compound; symmetry; system; functional; result
HfZrSe2Te2; -; sheet, +1.5% biaxial strain in its plane; GGA-PBEsol; "mean distance to the nearest neighbour 2.730 Å; height between the outermost atoms 3.312 Å; shortest distance from Te to its first shell of neighbours 2.887 Å; longest distance from Te to its first shell of neighbours 2.909 Å"
CuInO2; P3m1; on the lattice of CuGaO2; GGA-PBEsol; "mean distance to the nearest neighbour 1.959 Å; mean distance from the In site to its 4 nearest neighbours 2.079 Å"
trigonal PtW2Se2Te4; P3m1; at the lattice parameters of Cr2PtSe2Te4; rev-vdW-DF2; "mean distance to the nearest neighbour 2.662 Å; mean distance from the W site to its 6 nearest neighbours 2.695 Å"
manganese phosphorus trisulfide; -; isolated sheet, at the lattice parameters of MnPSe3; DFT-LDA; "mean distance to the nearest neighbour 2.154 Å; height between the outermost atoms 3.020 Å; mean distance from the S site to its first shell of neighbours 2.058 Å"
anti-Ruddlesden-Popper Sr4Sb2O; -; shear strain of +4.5% between the [100] and [001] directions; GGA-PBEsol; "mean distance to the nearest neighbour 2.830 Å; shortest distance from O to its first shell of neighbours 2.469 Å; longest distance from O to its first shell of neighbours 2.470 Å"
trigonal ordered ZnS0.5Se0.5; P3m1; +1.5% equibiaxial strain in (0001), other strain components zero; DFT-LDA; "mean distance to the nearest neighbour 2.349 Å; shortest distance from S to its first shell of neighbours 2.314 Å; longest distance from S to its first shell of neighbours 2.357 Å"
CdSc2SnO6; P-6m2; on the lattice of CdIn2SnO6; r2SCAN meta-GGA; "mean distance to the nearest neighbour 2.065 Å; mean distance from the Sc site to its 6 nearest neighbours 2.271 Å"
Sn2Si3Ge5; R3m; +1.5% uniaxial strain along [0001], other dimensions held; GGA-PBE; "mean distance to the nearest neighbour 2.492 Å; shortest distance from Sn to its first shell of neighbours 2.610 Å; longest distance from Sn to its first shell of neighbours 2.711 Å"
monoclinic ZrHfS2Se2; Pm; +2.4% [010] uniaxial strain, lateral dimensions fixed; PBE+D3(BJ); "mean distance to the nearest neighbour 2.585 Å; shortest distance from Zr to its first shell of neighbours 2.555 Å; longest distance from Zr to its first shell of neighbours 2.707 Å"
Ti2N2FBr; -; sheet, +1% biaxial strain in its plane; GGA-PBEsol; "mean distance to the nearest neighbour 2.101 Å; height between the outermost atoms 4.833 Å; shortest distance from N to its first shell of neighbours 1.984 Å; longest distance from N to its first shell of neighbours 2.013 Å"
monoclinic ordered Cd0.25Zn0.75O; Pm; at the lattice parameters of MgZn3O4; GGA-PBE; "mean distance to the nearest neighbour 1.967 Å; mean distance from the Cd site to its 4 nearest neighbours 2.146 Å"
trigonal mercury sulfide; P3221; at the lattice parameters of HgSe; GGA-PBE; "mean distance to the nearest neighbour 2.369 Å; mean distance from the S site to its 2 nearest neighbours 2.369 Å"
orthorhombic Ca2BaSb2; Cmc21; at the lattice parameters of BaCa2As2; GGA-PBEsol; "mean distance to the nearest neighbour 3.032 Å; mean distance from the Sb site to its first shell of neighbours 3.116 Å"
hexagonal CuTi; P-6m2; -2.4% equibiaxial strain in (0001), other strain components zero; GGA-PBEsol; "mean distance to the nearest neighbour 2.591 Å; shortest distance from Cu to its first shell of neighbours 2.591 Å; longest distance from Cu to its first shell of neighbours 2.713 Å"
Cd2SSe; P-6m2; +2.4% biaxial strain in the (0001) plane, other dimensions held; r2SCAN meta-GGA; "mean distance to the nearest neighbour 2.833 Å; shortest distance from Cd to its first shell of neighbours 2.820 Å; longest distance from Cd to its first shell of neighbours 3.377 Å"
hexagonal TaWS2Se2; P-6m2; shear strain of +1.12% between the [11-20] and [0001] directions; PBE+D3(BJ); "mean distance to the nearest neighbour 2.501 Å; shortest distance from S to its first shell of neighbours 2.436 Å; longest distance from S to its first shell of neighbours 2.437 Å"